one-shot HSE06 on r2SCAN+rVV10 orbitals and geometries run on freestanding (101)-oriented Hf₀.₅Zr₀.₅O₂ thin film 8 cation layers thick, cut from the ferroelectric orthorhombic Pca2_1 phase, polar axis [001], Hf planes alternating with Zr planes, adsorbed Cl⁻ (positive face) and H⁺ (negative face), each at a coverage of 1 per 37 Å² (remark: not checked against measurements; sensitive to the arrangement of H; the k-mesh can miss a band edge) finished: E_vac − E_CBM(bulk) at the positive polar face = 2.47 eV, electron affinity (EA) based on the bulk conduction band edge, on the face with negative polarisation charge = 1.12 eV